crystal; space group; method; remark; energy relative to the Pnnm structure [meV/atom]
WSb2; Pa-3; LDA (VWN); doubtful: it includes the strain energy of another functional's geometry; 451.7